DFT results

Calculations on a Ca atom occupying a K lattice site (Ca_{K}) in orthorhombic I5KNa4 (Immm, orthorhombic) (1 in every 5 substituted) with r2SCAN yield a unit-cell parameter a of 4.663 Å, a b-axis lattice constant of 6.637 Å, a cell length c of 23.31 Å, a doped-site bond distance d_avg, averaged over the 6 nearest neighbours of 3.185 Å and a ΔV_atom/V_atom of 0.270 %. Calculations on a Cl atom occupying a P lattice site (Cl_{P}) in cubic AlCr6P (Pm-3, cubic) (1 in every 4 substituted) with r2SCAN yield a unit-cell parameter a of 4.502 Å, a doped-site bond distance d_avg, averaged over the 12 nearest neighbours of 2.544 Å and a ΔV_atom/V_atom of 0.632 %.